Calculated properties

isokite (CaMgPO4F), V_Mg^{0}, calculated in a cell of 48 atoms | PBEsol | cell spin magnetic moment 2 μB | max. atomic spin moment ms 0.191 μB
Pt2Pd7 intermetallic [P-62m, #189] | PBEsol | C33 368.7 GPa | C44 26.79 GPa | Poisson's ratio (Hill) 0.411 | longitudinal sound velocity vl (polycrystalline) 4.389 km/s | polycrystalline transverse sound velocity 1.709 km/s | θD^el 234.8 K
Br1 Rh1 Te1 [C2/m, #12], sheet, 1L | HISS+SOC | electron band mass 0.37 m0
strontium nickel oxide SrNi4O8 [R-3m, #166], Sn_Ni (site 1 of 2), 1 of 8 replaced | PBEsol+DMFT | largest long-lived d-shell local moment in the paramagnetic state 1.519 μB | maximum instantaneous local moment of a d shell 1.685 μB
zirconium palladium germanide ZrPdGe [Pnma, #62] | PBEsol | formation energy per atom -0.99 eV atom⁻¹
rubidium strontium antimonide RbSrSb [P4/nmm, #129] | HSEsol | calculated bandgap 1.68 eV
I2 Pd1 Se1(110) [P-1, #2], film thickness 10.7 Å | MACE-MPA-0+D3(BJ) (machine-learned potential) | γ_surf 0.23 J/m2
NbCo4Al5 intermetallic [P4/mmm, #123], (110) surface, film thickness 8.0 Å | HSE06 | work function Φ 4.54 eV
LaPd2Ga intermetallic [R-3m, #166], (10-10) surface, film thickness 7.6 Å | PBEsol | γ_surf 1.32 J/m2
Y3Sc2In3N8 [Cm], neutral N vacancy (site 8 of 8), 32-atom cell | r2SCAN | mean outward relaxation of the nearest neighbours around the defect 0.037 angstrom | max. displacement of host atoms 0.062 angstrom
CaAg3Ga3 intermetallic [P2_1/m, #11], (010) surface, film thickness 10.9 Å | PBEsol | average nearest-neighbor distance ⟨dNN⟩ 2.670 angstrom | slab thickness d between the centres of the outermost atoms 9.260 angstrom | shortest nearest-neighbor distance 2.543 angstrom
At4 Mg1 Sn1 [C2/m, #12] | PET-MAD-S 1.6+D3(BJ) (machine-learned potential) | formation energy per atom -0.79 eV atom⁻¹